First-principles data

GGA-PBEsol predicts that the (110) surface of MoCo2Al in Fm-3m (4.1 Å film) has a spin polarisation near the Fermi level of -6.53 % and a largest spin moment on one atom of 0.222 μB. GGA-PBEsol gives the (010) surface of CeP2 in P21/c (6.2 Å film) a spin polarisation near the Fermi level of 49.92 % and a largest spin moment on one atom of 0.422 μB. HSE gives hexagonal Ta2Mn3Si(10-10) surface in P6_3/mmc, #194 (film 12.5 angstroms in thickness) (remark: doubtful: the cells may be in different spin or electronic states, so their differences needn't come from the stated change) a spin polarisation near the Fermi level of -7.84 %. r²SCAN predicts that Mn2Ga2Se5 in P-3m1 (remark: not the ground state; doubtful) has a spin polarisation near the Fermi level of 70.24 %. GGA-PBEsol predicts that cubic HfFePtAl(1 1 0) surface in F-43m, #216 (film 4.4 angstroms in thickness) (remark: doubtful) has a spin polarisation near the Fermi level of -36.23 %. rev-vdW-DF2 predicts that monoclinic CuAgBiF8 in Cm, #8 has a spin polarisation near the Fermi level of -2.00 % and a largest spin moment on one atom of 0.611 μB. HSE gives the (110) surface of Fe2Pd3Au in P4/mmm (7.7 Å film) (remark: doubtful) a spin polarisation near the Fermi level of -11.86 %. r²SCAN+rVV10 predicts that a neutral Al vacancy (Vac_Al) in rhombohedral V3Mn2Al2 in R-3m, #166 (calculated in a cell of 28 atoms) (remark: doubtful: the cells may be in different spin or electronic states, so their differences needn't come from the stated change) has a spin polarisation near the Fermi level of 21.04 % and a net spin moment of the cell of 8.745 μB. r²SCAN gives tetragonal Sc4FeCo3(1 0 0) surface in I4/mmm, #139 (film 8.7 angstroms in thickness) (remark: doubtful) a spin polarisation near the Fermi level of -39.26 %. HSE predicts that Pt-site Fe (FePt) in C15 EuPt2 (1 out of 16) has a spin polarisation near the Fermi level of -0.52 %, a net spin moment of the cell of 60.98 μB and a largest spin moment on one atom of 7.010 μB. HSEsol predicts that a slab model of the (001) surface of CrAl12 (thickness ~8 Å, Zn replacing the outermost Al atoms) (remark: doubtful) has a spin polarisation near the Fermi level of 6.28 %. r²SCAN gives a slab model of the (110) surface of Co2AlSi (ca. 8 Å thick, in the ordered crystal's own setting, outermost Al sites occupied by In) (remark: doubtful) a spin polarisation near the Fermi level of -24.26 %.